Calculated properties

Formula	Symmetry	Theory	Relative total energy (I-43m phase taken as zero) [meV per atom]
Cl	C2/m	rev-vdW-DF2	-116.4